gas-phase dissociation AlF3(OMe2)⁺ (in loosely held pieces) → AlF2(OMe2)⁺ + F
functional: ωB97M-V//ωB97X-D3(BJ)
remark: not checked against measurements
dissociation energy D_0: 2.14 eV

amorphous SiO<sub>2</sub> with 4.1×10¹⁴ OH/cm², reaction O-H* + HfCp(OMe)3 → O-Hf(C5H5)(OMe)2* + MeOH (HfCp(OMe)3 = (cyclopentadienyl)trimethoxohafnium) at a full inhibitor layer of acetic acid (bound by AcOH + OH* → C2H3O2* + H2O; 3.4 per nm²), less one molecule per cell,, lateral cell area: 1.45 nm²
functional: HSE06-D3(BJ)//r2SCAN+rVV10
remark: not checked against measurements; one patch of a glass that a learned potential made; the slab has a lower form
transition-state energy relative to the separated reactants: -0.63 eV
activation barrier from the adsorbed state: 0.41 eV
ΔE‡ shift of the TS level by the inhibitor (inhibited − uninhibited, best site on each): 0.54 eV
adsorbed-product state energy with respect to the isolated reactants: -1.26 eV
ΔE<sub>rxn</sub> (separated reactants → separated products): -0.85 eV

the Sc adatom on Al/Sc-terminated L12 Al3Sc(211), ideal cut, lowest-energy termination
functional: DFT-r2SCAN
remark: this method missed its lab check on pure metals' adatoms; uses lower magnetic states in which it wasn't relaxed
migration barrier along [01-1]: 0.18 eV
E<sub>f</sub> + E<sub>m</sub>, diffusion ∥ [01-1], stoichiometric, 300 °C: 1.57 eV

the gas-phase reaction Hf(OiPr)4 + H2O → Hf(OH)(OiPr)3 + iPrOH
functional: ωB97M-V//PBE0-D3(BJ)
remark: not checked against measurements
ΔrH(298 K): 10.3 kJ/mol
Δ<sub>r</sub>G (298 K, 1 bar): -3 kJ/mol
Δ<sub>r</sub>G (500 K, 1 bar): -14 kJ/mol
Δ<sub>r</sub>G (700 K, 1 bar): -25 kJ/mol

ZnO (zinc oxide) (P6<sub>3</sub>mc, No. 186), (10-10) IDB*, ε<sub>⊥</sub> = +3% (tension positive), energies as enthalpies at the resulting constant normal stress
functional: LDA on r2SCAN geometries
remark: not checked against measurements
fault energy per unit area: 150 mJ/m²

Pd<sub>2</sub>LaSi<sub>2</sub> (I4/mmm, No. 139), single-crystalline, (101) top surface, in-plane current with I ⟂ [010], specularity parameter p = 0 at all surfaces
functional: r2SCAN + a Boltzmann size-effect model
remark: not checked against measurements; its bulk resistivity comes from a calculation that missed its lab check
295 K resistivity of a 5 nm-thick film: 21.4 μΩ cm
295 K resistivity of a 10 nm-thick film: 17.1 μΩ cm
295 K resistivity of a 20 nm-thick film: 14.9 μΩ cm

the reaction MoF6* + H* → MoF5* + HF* on Si-terminated hexagonal MoSi2(10-11)
functional: r2SCAN+rVV10//rev-vdW-DF2
remark: the same calculation in rev-vdW-DF2 missed its lab check; the surface itself rearranges; only an estimate, as no saddle converged
transition-state energy relative to the separately adsorbed reactants: 2.02 eV

YNi4B (P6/mmm), r2SCAN structure
functional: r2SCAN + SOC
mean Fermi velocity v<sub>F</sub>: 4.25 ×10⁵ m/s